Y2O2(CO3) in C2/c by HSE06 → calculated E<sub>g</sub> (direct) 6.16 eV, calculated band gap including spin-orbit coupling 6.16 eV
Zr<sub>2</sub>Ta<sub>3</sub>Ru in P6<sub>3</sub>/mmc by r2SCAN → magnitude of the Ta quadrupole coupling constant 725 MHz, highest-frequency Ta NQR line 154 MHz, principal EFG component V<sub>zz</sub> at the Ru site 4.94 ×10²¹ V/m², quadrupole asymmetry parameter for ruthenium 0.00, magnitude of the Ru quadrupole coupling constant 54.9 MHz, highest-frequency Ru NQR line 16.5 MHz
Ra<sub>2</sub>Cu(PO<sub>4</sub>)<sub>2</sub> in C2/m by r2SCAN+U → magnetic moment 0.00 μB per atom
CaTaGe<sub>3</sub> in P6<sub>3</sub>/mmc by r2SCAN → R(450 nm) 49 %, R(550 nm) 49 %, R(633 nm) 52 %, R(650 nm) 53 %
Sc<sub>2</sub>ZrGa<sub>4</sub> in Immm by r2SCAN → number of electrons in occupied 3d states per Sc atom 1.8, normalized first moment of the occupied Sc 3d projected density of states about E<sub>F</sub> -1.46 eV, number of electrons in occupied 4d states per Zr atom 3.0, normalized first moment of the occupied Zr 4d projected density of states about E<sub>F</sub> -1.71 eV, number of electrons in occupied 4s states per Ga atom 1.0, normalized first moment of the occupied Ga 4s projected density of states about E<sub>F</sub> -7.02 eV
double perovskite LiPr<sub>2</sub>RuO<sub>6</sub> by r2SCAN → m* of holes at 13° from the normal to (001) 2.6 m0, hole mass along the b-axis 3.8 m0, hole effective mass at 13° from the a axis 5.0 m0
Zr3Ni8Au in P3m1 by r2SCAN → ⟨q<sub>Bader</sub>⟩(Zr) 1.58 e, ⟨q<sub>Bader</sub>⟩(Ni) -0.49 e, ⟨q<sub>Bader</sub>⟩(Au) -0.83 e
Rb<sub>4</sub>EuBr<sub>6</sub> in R-3c by r2SCAN+rVV10 → electron effective mass m* 0.37 m0
Ca2NiF6 in P42/mnm by r2SCAN+U → number of electrons in occupied 3d states per Ni atom 8.1, nickel 3d band centre (filled states only, valence band top at zero) -1.37 eV, number of electrons in occupied 2p states per F atom 5.8, fluorine 2p band centre (filled states only, valence band top at zero) -2.48 eV
Li<sub>2</sub>ErSbS<sub>4</sub> in P2/m by r2SCAN shifted to the HSE06 gap → RI at 589 nm (almost normal to the bc plane) 2.90, n (E ∥ b, λ = 589 nm) 3.18, refractive index n for 589 nm light polarised at 7° to the c axis 3.20
ordered Cs<sub>0.5</sub>Rb<sub>0.5</sub>TlBr<sub>4</sub> in I-4 by r2SCAN+rVV10 → DOS effective mass m<sub>d</sub>* of the conduction band 0.66 m0, effective conduction band density of states (300 K) 1.4e+19 per cm³, ΔE to next CB 0.51 eV, hole effective mass 5.1 m0, hole DOS effective mass 8.3 m0, 300 K effective density of valence-band states N<sub>V</sub> 6e+20 per cm³
Sr<sub>2</sub>AgZn<sub>3</sub>Ge<sub>4</sub> in P-4m2 by r2SCAN → enthalpy of formation -0.39 eV/atom
AlTiW<sub>2</sub>O<sub>8</sub> in P-1 by r2SCAN+U → B/G ratio 2.38, v<sub>l</sub> 6.94 km/s, v<sub>t</sub> 3.60 km/s, average sound velocity 4.03 km/s, Debye temperature 548 K, minimum lattice thermal conductivity κ<sub>min</sub> 1.6 W m-1 K-1
Cr<sub>3</sub>Rh<sub>4</sub>Ga in I4/mmm by r2SCAN → Cr–Rh nearest-neighbor distance 2.63 Å, Rh–Ga nearest-neighbor distance 2.63 Å
CuCoF<sub>4</sub> in I4/mcm by r2SCAN+U → average volume of copper atoms by Bader partitioning 9.2 Å3, average volume of cobalt atoms by Bader partitioning 9.2 Å3, average volume of fluorine atoms by Bader partitioning 11.2 Å3
Sr<sub>3</sub>RhIn<sub>3</sub>Sn<sub>2</sub> in P-62m by r2SCAN → abs. cross section per particle volume (small sphere in water, 400–700 nm) 17 μm²/μm³, abs. cross section per particle volume (small sphere in water, 700–1350 nm) 5.1 μm²/μm³
TiMnAs<sub>2</sub> in P-3m1 by r2SCAN → atomic volume 17.4 Å^3/atom
ScTiCu4GaAl in P4/mmm by r2SCAN → dip position in the reflection spectrum 520 nm, reflectance at the local minimum of the reflection spectrum 37 %
TiFe<sub>2</sub>Al<sub>5</sub> in I4/mmm by r2SCAN → real permittivity ε′ at 633 nm 2.5, Im(ε) at 633 nm 26
C<sub>4</sub>H<sub>2</sub>N<sub>3</sub>O<sub>4</sub>Rb in P2<sub>1</sub>/c by r2SCAN+rVV10 shifted to the HSE06 gap → refractive index n for 589 nm light polarised at 36° to the c axis 1.48, n (E ∥ b, λ = 589 nm) 1.83, index of refraction at 42° to the a-axis for a wavelength of 589 nm 1.88
K4LaCe3S8 in R-3m by r2SCAN+rVV10 → DOS effective mass m<sub>d</sub>* of the conduction band 2.8 m0, effective conduction band density of states (300 K) 1.1e+20 per cm³, gap to the next-higher conduction band in the same spin channel 0.00 eV, opposite-spin CB edge relative to the overall CB minimum 0.12 eV, hole DOS effective mass 24 m0, 300 K effective density of valence-band states N<sub>V</sub> 2.9e+21 per cm³
Ca<sub>4</sub>Cu<sub>3</sub>In in Pmm2 by r2SCAN → principal EFG component V<sub>zz</sub> at the In site 8.79 ×10²¹ V/m², quadrupole asymmetry parameter for indium 0.51, magnitude of the In quadrupole coupling constant 164 MHz, highest-frequency In NQR line 26.8 MHz
orthorhombic SrCuO<sub>2</sub> by r2SCAN → hole effective mass along the c axis 0.32 m0, hole mass along the b-axis 6.2 m0, hole eff. mass (a direction) 47 m0
PbOsF7 in P-1 by r2SCAN+rVV10 shifted to the HSE06 gap → optical absorption edge at 1 μm⁻¹ (direct transitions only) 3.60 eV, calculated E<sub>onset</sub> − E<sub>g</sub> 0.07 eV, optical absorption edge at 10 μm⁻¹ (direct transitions only) 4.84 eV, direct-transition absorption coefficient α(589 nm) 0.00 per μm, ideal PCE at 0.5 μm absorber thickness (direct transitions only) 0.8 %